Computed values

Compound & Symmetry & Method & Complexity factor of the holes by G0W0 & Hole mass by G0W0, in the lightest direction [mₑ] & Hole mass by G0W0, in the heaviest direction [mₑ] & Assured complexity factor of the holes by G0W0 & Assured density-of-states mass of the holes by G0W0 [mₑ] \\
\hline
BiMgCdAlTe2 & R3m & G0W0 from r2SCAN & 5.2 & 0.11 & 27.34 & 5.2 & 0.47 \\
ScInTe3 & Cmc21 & G0W0 from r2SCAN & 0.9 & 0.35 & 0.75 & 0.9 & 0.41 \\
PbSrSeS & P4/mmm, #123 & G0W0 from r2SCAN & 2.0 & 0.10 & 0.24 & 2.0 & 0.21 \\
ZnGaSbTe & R3m & G0W0 from r2SCAN & 1.1 & 0.21 & 0.72 & 1.1 & 0.30 \\